Compound  Symmetry  Case  Method  Remark  Result
GaN  P63mc  interstitial Mg at the threading edge (a-type) dislocation, Burgers vector 1/3⟨11-20⟩, line along [0001], glide plane (1-100), core structure: 5/7 ring, one defect per 10.4 Å of line  r²SCAN  -  nearest-neighbour distance of Mg in the bulk, charge state +2 2.04 Å; Löwdin charge of Mg in the bulk, charge state +2 1.74 e
silicon (Si)  Fd-3m  Mg on an interstitial site at the Frank sessile partial dislocation of interstitial type, Burgers vector 1/3⟨111⟩, line along ⟨110⟩, fault plane (111), core structure: 5/7 ring, with every atom fourfold, one defect per 15.4 Å of line  r²SCAN  -  nearest-neighbour distance of Mg in the bulk, charge state +2 2.5 Å; Löwdin charge of Mg in the bulk, charge state +2 1.61 e
a-SiO<sub>2</sub> of ordinary density, built by bond switching, containing one interstitial Mg atom  -  for q = 0, averaged over cells with only the lowest-energy site of each counted  r²SCAN  this method missed its lab check; the glass is a bond-switching model  minimum interatomic distance to Mg 1.82 Å
tungsten (W)  Im-3m  Mg_W at the 1/2⟨111⟩ edge dislocation, 1/2⟨111⟩(110) slip system, dislocation line along ⟨112⟩, one defect every 7.7 Å along the dislocation  GGA-PBEsol  -  Mg nearest-neighbour distance at the dislocation core 2.76 Å; Löwdin Q(Mg), core site 1.16 e; distance of the lowest-energy site from the dislocation core centre 1.8 Å; excess Voronoi volume of its most stable site in the clean dislocation core 16.7 %
gallium arsenide (GaAs)  F-43m  Mg_Ga at the Ga core of the 30° Shockley partial dislocation, Burgers vector 1/6⟨112⟩, line along ⟨110⟩, glide plane (111), core structure: glide set, with its core atoms paired along the line, one defect per 16.0 Å of line  r²SCAN  -  nearest-neighbour distance of Mg in the bulk, charge state -1 2.54 Å; Löwdin charge of Mg in the bulk, charge state -1 1.43 e